Computed values

When NbW in Fd-3m is calculated with DFT-r2SCAN, the reflectance (450 nm) is 54 %, the reflectance (550 nm) is 56 %, the reflectance (633 nm) is 58 % and the reflectance (650 nm) is 59 %. We ran r2SCAN+rVV10 on K3GeSe3 in C2/m and found that its bulk over shear modulus is 1.70, its longitudinal sound speed is 3.41 km/s, its transverse sound speed is 1.96 km/s, its mean sound speed is 2.18 km/s, its Debye temperature is 207 K and its minimum lattice thermal conductivity is 0.42 W/(m K). When Na2MgZr2Se6 in C2/m is calculated with r2SCAN+rVV10 shifted to the HSE06 gap, the refractive index at 589 nm (perpendicular to the ab plane) is 2.73, the refractive index at 589 nm (along a) is 3.36 and the refractive index at 589 nm (along b) is 3.37. We ran r2SCAN+rVV10 shifted to the HSE06 gap on C10H18FNO3 in P2_1 and found that its refractive index at 589 nm (along b) is 1.54, its refractive index at 589 nm (at 9° from c) is 1.57 and its refractive index at 589 nm (nearly perpendicular to the bc plane) is 1.61. When EuCu in Pnma is calculated with DFT-r2SCAN, the log moment slope with log volume is 0.00 and the hydrostatic bulk modulus is 37.2 GPa. We ran DFT-r2SCAN on VPtAl2 in P4/mmm and found that its unscreened plasma energy of free electrons is 4.14 eV, its least unscreened plasma energy over polarisations is 3.52 eV, its lowest plasmon is 19.35 eV, its sunlight absorbed by an opaque piece is 48 %, its daylight through a 10 nm film is 32 % and its width of hyperbolic range is 0.00 eV. We ran DFT-r2SCAN on Ti5RuZn4 in P4/mmm and found that its mean Bader basin volume (Ti) is 11.3 Å³, its mean Bader basin volume (Ru) is 21.1 Å³ and its mean Bader basin volume (Zn) is 18.2 Å³. When TiNb2Pt in P4_2/mmc is calculated with DFT-r2SCAN, the width of hyperbolic range is 0.00 eV and the mean interband ε2 from 800 to 2500 nm is 62. We ran DFT-r2SCAN on CaZnTi2O6 in C2/c and found that its electrons per atom (filled shells, Zn 3d) is 9.9, its band centre from the valence band top (filled shells, Zn 3d) is -4.19 eV, its electrons per atom (filled shells, Ti 3d) is 2.0, its band centre from the valence band top (filled shells, Ti 3d) is -2.77 eV, its electrons per atom (filled shells, O 2p) is 5.0 and its band centre from the valence band top (filled shells, O 2p) is -2.05 eV. When ZrNiRhIr in Pmmm is calculated with DFT-r2SCAN, the site moments (Zr) is -0.05 μB, the site moments (Ni) is 0.39 μB, the site moments (Rh) is 0.20 μB and the site moments (Ir) is 0.13 μB. We ran r2SCAN + spin-orbit coupling on SrYCuSe2S in Cmcm and found that its valence split off energy is 0.10 eV, its valence spin splitting is 0.00 meV, its valence spin splitting coefficient α is 0.00 eV Å, its conduction spin splitting is 0.00 meV and its conduction spin splitting coefficient α is 0.00 eV Å. We ran DFT-HSE06 on Rb2AgCl3F in Immm and found that its calculated band gap is 0.00 eV. We ran DFT-r2SCAN on CuHgF4 in I4/mcm and found that its hole mass (in the ab plane) is 36 m_e. We ran DFT-r2SCAN on Cr5Co6Ru in Cmmm and found that its mean Bader basin volume (Cr) is 10.3 Å³, its mean Bader basin volume (Co) is 12.3 Å³ and its mean Bader basin volume (Ru) is 15.3 Å³. When Ba3Se4I2 in C2/c is calculated with r2SCAN+rVV10, the bulk over shear modulus is 2.39, the longitudinal sound speed is 3.07 km/s, the transverse sound speed is 1.59 km/s, the mean sound speed is 1.78 km/s, the Debye temperature is 161 K and the minimum lattice thermal conductivity is 0.32 W/(m K). We ran r2SCAN+U on Rb4CaPu3O12 in Im-3m and found that its nearest neighbours (Pu–O) is 1.92 Å, its nearest neighbours (Ca–O) is 2.38 Å and its nearest neighbours (Rb–O) is 3.05 Å.